DFT results

## ordered HfSnSe1.5S2.5 in Cm
vdW-DF-cx results
remark: doubtful: it includes the strain energy of another functional's geometry
mixing energy relative to HfSnS4 and HfSnSe4 in the P3m1 structure: -6.015 meV/atom